{"formula": "Y4ZnGa3", "sg": "Imm2", "xc": "HISS", "theoretical energy gap [eV]": 0.00}
{"formula": "La4Te3S", "sg": "R-3m", "xc": "GGA-PBEsol", "mean density of states in a window of roughly ±0.4 eV centred on E_F [states/eV per atom]": 0.628}
{"formula": "CaZn", "sg": "P6_3/mmc", "xc": "v2-sregTM", "mean density of states in a window of roughly ±0.4 eV centred on E_F [states/eV per atom]": 0.728}
{"formula": "Ge3As2Sb", "sg": "C2/m", "xc": "PET-OMat-S+D3(BJ) (machine-learned potential)", "volume [A^3/atom]": 24.3}